formula; symmetry; method; remark; formation energy referenced to the Imm2 phases of W2Si3C5 and Mo2Si3C5 [meV per atom]
C5MoSi3W; Cm; OFR2; doubtful: it includes the strain energy of another functional's geometry; 0.304